Relaxed structures from a DFT study of interstitial H at the Ga core of the perfect 60° dislocation in GaAs (F-43m)

They can include metastable forms and reference structures, such as a clean host or a free molecule. Learned potentials proposed many of the starting structures, and made any amorphous part.

The defect in the dipole's cell (As288Ga288H, charge -1), relaxed in r2SCAN:
577
Lattice="18.9511 -19.7375 -0.8986 22.6495 19.7375 0.508 0 0 16.0337" pbc="T T T"
As 24.837 -0.431 -0.206
Ga 27.071 0.487 -0.233
As 23.016 -3.707 0.015
Ga 18.334 -2.882 -0.001
Ga 25.324 -2.869 0.024
Ga 23.18 -6.17 0.142
As 16.098 -3.757 0.085
As 20.651 -16.856 0.203
Ga 23.028 -16.023 0.202
As 23.191 -13.556 0.233
Ga 25.555 -12.762 0.25
As 25.608 -10.271 0.23
Ga 20.926 -9.452 0.221
As 20.873 -6.992 0.163
As 27.961 -6.913 0.207
Ga 16.264 -6.199 0.222
As 30.351 -3.424 0.188
Ga 16.126 -16.037 0.26
As 16.278 -13.583 0.323
Ga 18.579 -12.741 0.262
As 18.623 -10.286 0.265
Ga 27.955 -9.431 0.27
Ga 30.306 -5.977 0.269
Ga 14.062 -9.489 0.385
As 14.009 -7.065 0.389
Ga 11.646 -3.022 0.414
As 11.139 -0.647 0.384
As 11.779 -10.3 0.512
Ga 32.921 -2.759 0.457
Ga 9.473 -6.371 0.62
As 33.677 -0.376 0.592
As 40.453 -0.436 0.641
Ga 36.029 0.43 0.628
As 7.16 -7.05 0.725
As 9.472 -3.988 0.742
As 36.47 2.868 0.83
Ga 5.172 -2.854 0.873
Ga 1.214 0.445 1.036
Ga 32.1 3.94 1.037
Ga 34.431 7.028 0.964
As 5.712 -0.437 1.069
Ga 8.137 0.331 1.064
As 8.823 2.745 1.137
As 32.119 6.336 1.072
Ga 29.811 10.279 1.168
As 29.888 3.047 1.294
Ga 11.357 3.453 1.266
As 11.314 6.005 1.251
Ga 13.65 6.928 1.329
Ga 27.554 7.087 1.261
As 13.656 9.45 1.276
As 27.515 9.506 1.265
Ga 16.003 10.271 1.346
As 16.066 12.756 1.342
Ga 25.33 13.595 1.341
As 18.404 6.152 1.413
As 25.312 6.18 1.37
Ga 20.711 6.981 1.413
As 20.668 9.444 1.379
Ga 22.973 10.282 1.357
As 23.027 12.74 1.379
Ga 18.426 13.555 1.388
As 18.633 16.018 1.44
As 25.504 16.046 1.416
As 14.445 -0.544 1.545
As 16.251 2.835 1.467
As 23.212 2.86 1.524
Ga 18.555 3.686 1.501
Ga 25.457 3.729 1.455
Ga 21.006 16.866 1.454
Ga 16.673 0.386 1.672
Ga 23.613 0.418 1.746
As 21.356 -0.442 1.754
As 28.286 -0.363 1.818
As 19.517 -3.718 2.025
Ga 21.792 -2.882 1.988
As 26.6 -3.661 2.07
Ga 14.932 -2.931 2.071
Ga 28.944 -2.759 2.118
Ga 19.539 -16.022 2.216
Ga 22.039 -12.734 2.239
As 22.091 -10.269 2.228
Ga 24.421 -9.452 2.224
As 17.418 -7.017 2.226
As 24.385 -6.979 2.162
Ga 19.695 -6.173 2.159
Ga 26.712 -6.134 2.188
Ga 30.367 0.77 2.173
As 17.208 -16.882 2.25
As 19.71 -13.564 2.259
Ga 15.176 -12.736 2.342
As 29.118 -10.312 2.294
Ga 17.48 -9.463 2.274
As 31.475 -6.876 2.308
As 15.197 -10.301 2.373
Ga 12.869 -6.268 2.411
Ga 33.858 -6.124 2.442
As 12.751 -3.855 2.398
Ga 10.635 -9.524 2.538
As 34.032 -3.647 2.483
Ga 36.468 -2.863 2.549
As 10.613 -7.125 2.597
Ga 32.723 0.649 2.574
As 37.026 -0.44 2.651
Ga 39.387 0.418 2.658
Ga 6.074 -6.206 2.754
Ga 8.463 -3.094 2.789
As 6.16 -3.774 2.852
Ga 35.444 3.775 2.86
As 35.538 6.201 2.941
As 2.279 -0.411 3.039
As 33.165 3.042 2.982
As 9.051 -0.726 3.091
Ga 4.655 0.439 3.072
As 5.208 2.867 3.104
Ga 7.655 3.623 3.135
Ga 30.981 7.113 3.096
As 30.962 9.517 3.149
As 7.761 6.115 3.161
Ga 10.139 6.896 3.234
As 12.668 2.706 3.309
Ga 28.757 3.944 3.256
As 28.691 6.347 3.256
Ga 12.487 10.33 3.259
Ga 26.39 10.313 3.287
As 26.423 12.749 3.329
Ga 13.147 0.235 3.427
Ga 14.988 3.638 3.427
As 14.877 6.125 3.357
As 21.882 6.159 3.423
Ga 17.206 6.967 3.402
Ga 24.163 7.005 3.375
As 17.179 9.444 3.361
As 24.111 9.456 3.354
Ga 19.509 10.264 3.382
As 19.572 12.729 3.393
Ga 21.901 13.566 3.392
Ga 24.435 16.894 3.436
As 19.764 2.858 3.531
As 26.605 2.897 3.459
Ga 22.04 3.701 3.511
As 22.101 16.024 3.452
As 17.896 -0.446 3.724
Ga 20.157 0.41 3.72
As 24.794 -0.432 3.792
Ga 27.03 0.457 3.762
As 23.009 -3.712 4.022
Ga 18.335 -2.881 4.008
Ga 25.312 -2.865 4.027
H 30.325 0.588 3.968
Ga 23.176 -6.173 4.15
As 16.099 -3.756 4.094
As 20.649 -16.858 4.214
Ga 23.027 -16.024 4.212
As 23.19 -13.556 4.242
As 25.608 -10.271 4.239
Ga 20.923 -9.455 4.23
As 20.87 -6.995 4.171
As 27.959 -6.911 4.216
Ga 16.266 -6.196 4.231
As 30.342 -3.408 4.193
Ga 16.117 -16.042 4.268
As 16.274 -13.587 4.331
Ga 25.554 -12.762 4.259
Ga 18.575 -12.744 4.271
As 18.62 -10.288 4.273
Ga 27.954 -9.429 4.279
Ga 30.3 -5.962 4.28
Ga 14.066 -9.484 4.393
As 14.011 -7.061 4.397
Ga 11.647 -3.02 4.423
As 11.14 -0.646 4.391
As 11.783 -10.29 4.518
Ga 32.909 -2.712 4.471
Ga 9.474 -6.37 4.628
As 33.563 -0.313 4.64
As 7.161 -7.048 4.734
As 40.443 -0.437 4.663
Ga 35.942 0.424 4.656
As 9.472 -3.987 4.751
As 36.463 2.856 4.835
Ga 5.173 -2.855 4.882
Ga 32.115 3.959 5.024
Ga 34.438 7.04 4.965
As 5.714 -0.438 5.078
Ga 8.138 0.331 5.073
Ga 1.208 0.443 5.051
As 8.824 2.745 5.145
As 32.129 6.354 5.067
Ga 29.812 10.281 5.177
As 29.842 3.242 5.275
Ga 11.358 3.453 5.274
As 11.315 6.006 5.259
Ga 13.651 6.928 5.337
Ga 27.549 7.097 5.28
As 13.656 9.45 5.283
As 27.513 9.514 5.282
Ga 25.446 3.736 5.44
As 18.405 6.152 5.421
As 25.308 6.187 5.379
Ga 20.712 6.981 5.421
As 20.669 9.443 5.387
Ga 16.003 10.274 5.356
Ga 22.974 10.281 5.365
As 23.028 12.739 5.387
As 16.065 12.76 5.355
Ga 18.425 13.558 5.399
Ga 25.331 13.593 5.35
As 25.505 16.045 5.425
As 16.252 2.835 5.476
As 23.206 2.861 5.534
Ga 18.555 3.685 5.509
As 18.627 16.021 5.455
Ga 21 16.865 5.466
As 14.446 -0.544 5.553
Ga 30.24 0.888 5.611
Ga 16.674 0.386 5.681
As 21.354 -0.441 5.769
As 28.204 -0.336 5.841
Ga 23.61 0.419 5.76
As 19.516 -3.719 6.035
Ga 21.791 -2.882 5.997
As 26.598 -3.651 6.072
Ga 14.933 -2.93 6.08
Ga 28.933 -2.723 6.115
Ga 19.534 -16.023 6.225
Ga 22.037 -12.734 6.247
As 22.091 -10.269 6.236
Ga 24.421 -9.451 6.232
As 17.418 -7.018 6.235
As 24.385 -6.977 6.17
Ga 19.695 -6.174 6.168
Ga 26.711 -6.127 6.194
As 17.2 -16.884 6.259
As 19.708 -13.565 6.268
Ga 15.17 -12.74 6.349
As 29.118 -10.312 6.302
Ga 17.478 -9.465 6.283
As 31.474 -6.876 6.311
As 15.195 -10.303 6.381
Ga 12.87 -6.268 6.419
As 12.751 -3.854 6.406
Ga 10.637 -9.523 6.547
Ga 33.854 -6.113 6.451
As 34.015 -3.632 6.494
As 10.613 -7.124 6.605
Ga 36.451 -2.86 6.563
Ga 32.442 0.701 6.622
As 36.981 -0.432 6.668
Ga 39.358 0.418 6.673
Ga 6.075 -6.206 6.763
Ga 8.464 -3.094 6.798
As 6.162 -3.774 6.861
Ga 35.432 3.768 6.853
As 35.53 6.196 6.944
As 2.28 -0.413 7.049
As 33.149 3.04 6.976
As 9.054 -0.726 7.099
Ga 4.656 0.438 7.081
As 5.208 2.866 7.112
Ga 7.655 3.623 7.144
Ga 30.988 7.111 7.099
As 7.761 6.115 7.169
Ga 10.139 6.896 7.242
As 30.963 9.516 7.157
As 12.669 2.706 7.317
Ga 28.727 3.966 7.273
As 28.691 6.364 7.285
Ga 12.487 10.33 7.265
Ga 26.389 10.317 7.303
As 26.424 12.751 7.34
Ga 13.148 0.235 7.436
Ga 14.989 3.638 7.436
As 14.878 6.125 7.365
As 21.88 6.16 7.433
Ga 17.207 6.966 7.411
Ga 24.16 7.006 7.385
As 17.18 9.444 7.369
As 24.111 9.457 7.364
Ga 19.51 10.263 7.391
As 19.573 12.729 7.401
Ga 21.902 13.564 7.401
Ga 24.436 16.892 7.445
As 19.763 2.857 7.541
As 26.579 2.932 7.471
Ga 22.038 3.703 7.52
As 22.102 16.022 7.46
As 17.894 -0.447 7.734
Ga 20.154 0.41 7.732
As 24.803 -0.422 7.816
Ga 27.019 0.515 7.768
As 23.013 -3.706 8.032
Ga 18.334 -2.882 8.017
Ga 25.318 -2.858 8.032
As 16.099 -3.757 8.103
As 20.647 -16.858 8.221
Ga 23.026 -16.024 8.22
As 25.607 -10.271 8.246
Ga 20.924 -9.453 8.238
As 20.872 -6.992 8.18
As 27.957 -6.913 8.221
Ga 16.265 -6.198 8.239
Ga 23.178 -6.169 8.158
As 30.329 -3.421 8.191
Ga 16.11 -16.042 8.273
As 16.27 -13.586 8.338
As 23.19 -13.557 8.25
Ga 25.554 -12.762 8.267
Ga 18.573 -12.744 8.278
As 18.62 -10.288 8.282
Ga 27.953 -9.431 8.286
Ga 30.297 -5.973 8.282
Ga 14.065 -9.486 8.4
As 14.01 -7.063 8.406
Ga 11.647 -3.021 8.432
As 11.142 -0.646 8.4
As 11.782 -10.295 8.526
Ga 32.871 -2.716 8.483
Ga 9.475 -6.37 8.637
As 33.442 -0.286 8.632
As 7.162 -7.049 8.743
As 40.438 -0.437 8.665
Ga 35.872 0.443 8.658
As 9.473 -3.987 8.76
As 36.447 2.863 8.838
Ga 5.175 -2.856 8.891
Ga 32.135 3.956 9.012
Ga 34.438 7.035 8.971
As 5.719 -0.439 9.085
Ga 8.141 0.331 9.081
Ga 1.205 0.444 9.056
As 32.126 6.349 9.076
As 8.825 2.745 9.153
As 29.887 3.144 9.223
Ga 29.814 10.28 9.186
Ga 11.358 3.453 9.282
As 11.316 6.005 9.267
Ga 13.651 6.928 9.345
Ga 27.547 7.106 9.302
As 13.656 9.45 9.29
As 27.513 9.52 9.299
As 18.405 6.151 9.43
As 25.306 6.195 9.394
Ga 20.711 6.98 9.432
As 20.67 9.442 9.396
Ga 16.002 10.275 9.363
Ga 22.974 10.28 9.375
As 23.029 12.737 9.396
As 16.065 12.762 9.359
Ga 18.426 13.558 9.406
Ga 25.332 13.592 9.362
As 25.508 16.043 9.433
As 16.251 2.835 9.486
As 23.201 2.864 9.548
Ga 18.555 3.685 9.519
Ga 25.436 3.748 9.464
As 18.625 16.021 9.459
Ga 20.999 16.864 9.473
As 14.445 -0.545 9.563
Ga 16.673 0.385 9.691
As 21.353 -0.441 9.782
As 28.261 -0.35 9.81
Ga 23.607 0.423 9.774
As 19.518 -3.718 10.044
Ga 21.793 -2.881 10.007
As 26.604 -3.65 10.081
Ga 14.932 -2.931 10.089
Ga 28.951 -2.76 10.133
Ga 30.254 0.917 10.067
Ga 19.532 -16.023 10.231
As 22.092 -10.267 10.244
Ga 24.422 -9.449 10.24
As 17.419 -7.016 10.244
As 24.388 -6.974 10.178
Ga 19.696 -6.172 10.176
Ga 26.716 -6.129 10.202
As 17.195 -16.883 10.265
As 19.707 -13.564 10.275
Ga 22.037 -12.733 10.255
As 29.118 -10.313 10.309
Ga 17.479 -9.463 10.291
As 31.475 -6.879 10.317
Ga 15.174 -12.736 10.358
As 15.196 -10.3 10.39
Ga 12.869 -6.27 10.428
As 12.751 -3.856 10.415
Ga 33.854 -6.113 10.455
As 34.016 -3.629 10.491
Ga 10.637 -9.527 10.555
As 10.613 -7.127 10.614
Ga 36.452 -2.858 10.565
As 36.958 -0.425 10.653
Ga 39.347 0.42 10.668
Ga 32.568 0.72 10.734
Ga 6.075 -6.208 10.773
Ga 8.463 -3.095 10.807
As 6.161 -3.776 10.87
Ga 35.452 3.78 10.869
As 2.288 -0.413 11.049
As 33.163 3.077 10.992
As 35.534 6.205 10.956
As 9.052 -0.727 11.108
Ga 4.661 0.439 11.085
As 5.209 2.867 11.119
Ga 30.994 7.106 11.111
Ga 7.656 3.623 11.151
As 7.761 6.115 11.177
Ga 10.14 6.896 11.25
As 30.963 9.511 11.166
As 12.667 2.705 11.326
Ga 28.765 3.913 11.253
As 28.71 6.321 11.278
Ga 12.487 10.328 11.273
Ga 26.39 10.314 11.32
Ga 13.146 0.234 11.444
Ga 14.987 3.637 11.445
As 14.877 6.124 11.373
As 21.88 6.16 11.445
Ga 17.206 6.965 11.418
Ga 24.159 7.008 11.401
As 17.18 9.441 11.375
As 24.11 9.458 11.377
Ga 19.509 10.262 11.398
As 19.574 12.726 11.406
As 26.424 12.749 11.354
Ga 21.903 13.563 11.408
As 26.598 2.919 11.472
Ga 22.038 3.703 11.536
As 22.105 16.021 11.464
Ga 24.438 16.893 11.45
As 19.763 2.858 11.553
As 17.895 -0.446 11.745
Ga 20.155 0.41 11.745
As 24.825 -0.428 11.816
Ga 27.05 0.502 11.771
As 23.017 -3.706 12.041
Ga 18.335 -2.881 12.026
Ga 25.325 -2.865 12.046
As 16.099 -3.757 12.111
As 20.649 -16.856 12.226
Ga 23.028 -16.023 12.226
Ga 20.926 -9.452 12.247
As 20.873 -6.991 12.188
As 27.959 -6.914 12.23
Ga 16.265 -6.198 12.248
Ga 23.181 -6.169 12.167
As 30.34 -3.428 12.209
Ga 16.117 -16.039 12.285
As 16.272 -13.584 12.348
As 23.191 -13.556 12.258
Ga 25.554 -12.762 12.275
Ga 18.576 -12.742 12.288
As 18.622 -10.286 12.29
As 25.608 -10.271 12.255
Ga 27.954 -9.432 12.294
Ga 30.303 -5.982 12.293
Ga 14.065 -9.486 12.41
As 14.01 -7.063 12.415
Ga 11.646 -3.023 12.44
As 11.14 -0.648 12.409
As 11.781 -10.296 12.537
Ga 32.889 -2.735 12.494
Ga 9.473 -6.374 12.646
As 40.453 -0.438 12.65
As 33.518 -0.316 12.695
Ga 35.929 0.441 12.684
As 7.161 -7.054 12.752
As 9.472 -3.99 12.768
Ga 5.173 -2.854 12.899
As 36.455 2.868 12.856
Ga 32.135 3.953 13.042
Ga 34.438 7.034 12.986
As 5.716 -0.438 13.094
Ga 8.139 0.331 13.09
Ga 1.215 0.445 13.053
As 32.127 6.347 13.092
As 8.825 2.745 13.161
As 29.896 3.111 13.243
Ga 29.813 10.274 13.195
Ga 11.358 3.453 13.291
As 11.315 6.005 13.275
Ga 27.565 7.065 13.307
As 13.656 9.448 13.298
As 27.521 9.49 13.303
As 18.402 6.151 13.439
As 25.313 6.184 13.4
Ga 13.651 6.927 13.353
Ga 20.709 6.982 13.441
As 20.667 9.443 13.405
Ga 16.003 10.27 13.367
Ga 22.971 10.282 13.385
As 23.028 12.739 13.405
As 16.067 12.756 13.36
Ga 18.427 13.555 13.41
Ga 25.329 13.598 13.369
As 25.505 16.048 13.441
As 16.249 2.835 13.494
Ga 18.552 3.686 13.528
Ga 25.457 3.737 13.477
As 18.632 16.018 13.457
Ga 21.006 16.864 13.475
As 14.442 -0.546 13.571
As 23.216 2.86 13.554
Ga 16.67 0.385 13.699
As 21.367 -0.439 13.787
As 28.283 -0.355 13.827
Ga 23.628 0.42 13.782
Ga 21.795 -2.881 14.016
As 19.519 -3.717 14.051
As 26.608 -3.652 14.094
Ga 14.931 -2.932 14.097
Ga 30.296 0.886 14.111
Ga 19.541 -16.02 14.239
Ga 24.424 -9.449 14.249
As 24.39 -6.974 14.187
Ga 19.697 -6.171 14.184
Ga 26.718 -6.13 14.212
Ga 28.959 -2.765 14.151
As 17.209 -16.88 14.273
As 19.711 -13.562 14.283
Ga 22.04 -12.732 14.263
As 22.093 -10.266 14.253
As 29.118 -10.314 14.318
Ga 17.48 -9.462 14.3
As 17.419 -7.016 14.252
As 31.477 -6.883 14.329
Ga 15.175 -12.735 14.369
As 15.197 -10.299 14.399
Ga 12.868 -6.271 14.437
As 12.75 -3.857 14.423
Ga 33.861 -6.131 14.459
As 34.037 -3.655 14.491
Ga 10.635 -9.529 14.565
As 10.611 -7.129 14.623
Ga 36.474 -2.868 14.569
As 37.044 -0.444 14.644
Ga 39.401 0.42 14.665
Ga 6.074 -6.207 14.779
Ga 8.463 -3.095 14.814
Ga 32.619 0.714 14.765
As 6.16 -3.775 14.878
Ga 35.452 3.781 14.887
As 33.163 3.08 15.022
As 35.535 6.205 14.969
As 9.051 -0.727 15.117
As 2.28 -0.41 15.058
Ga 4.656 0.439 15.094
As 5.208 2.867 15.127
Ga 30.991 7.102 15.126
Ga 7.655 3.623 15.16
As 7.761 6.115 15.185
As 30.962 9.507 15.176
As 12.666 2.706 15.334
Ga 28.793 3.867 15.316
As 28.719 6.287 15.293
Ga 10.139 6.895 15.258
Ga 12.488 10.325 15.282
Ga 26.389 10.314 15.313
As 14.876 6.125 15.383
As 21.88 6.159 15.449
Ga 17.205 6.967 15.427
Ga 24.161 7.003 15.406
As 17.178 9.443 15.384
As 24.111 9.455 15.381
Ga 19.508 10.264 15.407
As 19.572 12.729 15.415
As 26.423 12.749 15.355
Ga 21.901 13.566 15.416
Ga 13.145 0.234 15.453
As 26.607 2.904 15.488
Ga 14.986 3.638 15.453
Ga 22.042 3.701 15.539
As 22.103 16.024 15.474
Ga 24.436 16.896 15.46
As 19.765 2.858 15.557
As 17.894 -0.447 15.748
Ga 20.154 0.409 15.746
